{"compound": "Al5Mn2V", "space_group": "I4/mmm", "method": "r2SCAN", "magnetization M [Bohr magnetons per atom]": 0.58}
{"compound": "SnCoFe2", "space_group": "F-43m", "method": "r2SCAN", "magnetization M [Bohr magnetons per atom]": 1.59}
{"compound": "olivine-type Mg2SiSe4", "method": "r2SCAN+rVV10", "magnetization M [Bohr magnetons per atom]": 0.00}
{"compound": "SrPdIn4", "space_group": "Cmcm", "method": "r2SCAN+rVV10", "magnetization M [Bohr magnetons per atom]": 0.00}
{"compound": "Sc2Zn2O5", "space_group": "R3m", "method": "r2SCAN+rVV10", "magnetization M [Bohr magnetons per atom]": 0.00}
{"compound": "YLa7Rb24Sb16O48", "space_group": "P-3m1", "method": "r2SCAN", "magnetization M [Bohr magnetons per atom]": 0.00}
{"compound": "calcium monoaluminate (CaAl2O4)", "space_group": "P21/m", "method": "r2SCAN+rVV10", "magnetization M [Bohr magnetons per atom]": 0.00}
{"compound": "NpCe3O8", "space_group": "R-3m", "method": "r2SCAN", "remark": "the magnetic order is undecided", "magnetization M [Bohr magnetons per atom]": 0.25}
{"compound": "CuCaAs2O7", "space_group": "P21/c", "method": "PBEsol", "magnetization M [Bohr magnetons per atom]": 0.00}
{"compound": "half-Heusler LaPtBi", "space_group": "F-43m", "method": "rev-vdW-DF2", "magnetization M [Bohr magnetons per atom]": 0.00}
{"compound": "scandium orthotantalate (ScTaO4)", "space_group": "C2/c", "method": "r2SCAN", "magnetization M [Bohr magnetons per atom]": 0.00}
{"compound": "NbW2MoB4", "space_group": "Amm2", "method": "r2SCAN", "magnetization M [Bohr magnetons per atom]": 0.00}